| crystal | system | functional | remark | elastic modulus C11 [GPa] | elastic modulus C12 [GPa] | elastic modulus C13 [GPa] | elastic modulus C33 [GPa] | elastic modulus C44 [GPa] |
|---|---|---|---|---|---|---|---|---|
| vacancy-compensated Zn-doped wurtzite Al₀.₇₅Sc₀.₂₅N (Zn on 18.8% of cation sites, vacancies on 6.25% of N sites) | cell and ions relaxed to zero stress, one Al₂₇Sc₁₂Zn₉N₄₅ SQS cell, single ferroelectric domain | r2SCAN | not checked against measurements | 258 | 125 | 108 | 189 | 80 |